Calculated properties

compound & space group & method & calculated E$_{g}$^SOC [eV] \\
\hline
Y$_{12}$SnSi$_{4}$S$_{28}$ & P1 & HSE06 hybrid DFT & 2.56 \\
Ti$_{3}$AsTe$_{3}$ & P6$_{3}$/m & r²SCAN+rVV10 & 0.00 \\
WMo$_{2}$Te$_{4}$S$_{2}$ & P3m1 & r²SCAN+rVV10 & 0.00 \\
AuSbSe & Pmn2$_{1}$ & HSE06 hybrid DFT & 0.00 \\
CoNi$_{2}$Ir$_{3}$ & C2/m & r2SCAN meta-GGA & 0.00 \\
Ag4Au3In2 & P-1 & r2SCAN meta-GGA & 0.00 \\
ordered ScSb$_{0.8}$As$_{0.2}$ & I4/mmm & HSE06 hybrid DFT & 0.00 \\
Ba$_{5}$Bi$_{2}$AsO & Cmc2$_{1}$ & HSE06 hybrid DFT & 0.00 \\
PuFe2GeC & Cmcm & r2SCAN meta-GGA & 0.00 \\
Mn$_{2}$CoPt$_{9}$ & P4/mmm & r2SCAN meta-GGA & 0.00 \\
Zr$_{3}$Ti$_{2}$Sn$_{3}$ & P6$_{3}$/mcm & r2SCAN meta-GGA & 0.00 \\
Co$_{2}$PdPt$_{8}$ & C2/m & r2SCAN meta-GGA & 0.00 \\
Mo$_{2}$Rh$_{2}$Pt$_{5}$ & C2/m & r2SCAN meta-GGA & 0.00 \\
KSr4Sb3O12 & Im-3m & r2SCAN meta-GGA & 3.18 \\
AuCa6N3 & P21/m, #11 & r2SCAN meta-GGA & 0.00 \\
ScRh$_{2}$Sb$_{2}$ & Pmmn & r2SCAN meta-GGA & 0.00 \\
Sc3Ir2PdAl3 & P-62m & r2SCAN meta-GGA & 0.00 \\
HfGeAs & P4/nmm & r2SCAN meta-GGA & 0.00 \\
CrPd$_{6}$Te$_{2}$ & I4mm & r2SCAN meta-GGA & 0.00 \\
Pd$_{8}$AlSb$_{2}$ & Immm & r2SCAN meta-GGA & 0.00 \\
Ba3Bi2InO9 & P-3m1 & r2SCAN meta-GGA & 0.00 \\
Fe$_{3}$PtN & Pm$\bar{3}$m & r2SCAN meta-GGA & 0.00 \\
Sc8IrAu2 & C2/m & r2SCAN meta-GGA & 0.00 \\
CaY$_{2}$Pt & Cmcm & r2SCAN meta-GGA & 0.00 \\